Computed values

Within r²SCAN molecular dynamics, the recoil ejection of N from the surface of surface obtained by adding 16.7 N atoms per nm² to bare Cu(110) (kick along the outward normal to the N atom, which has 4 N-Cu bonds to the surface and lies 0.05 Å below the highest atom, 0.72 nm² cell at 0 K, one trajectory after a recoil of 6.146 eV) is found to have a kinetic energy of N along the surface normal at t = 102.19 fs of 0.16 eV.